DFT results

Within DFT-LDA, the (100) surface of Ge$_{2}$Si (C2, monoclinic) (8.3 Å slab, dangling bonds saturated with H) is found to have an electron affinity of 3.17 eV.